Meep, on r2SCAN gives Zr4CN3 [R-3m] an extinction ratio of the wire grid at 248 nm of 37.3 dB and a wire-grid polarizer transmittance at 248 nm of 42 %.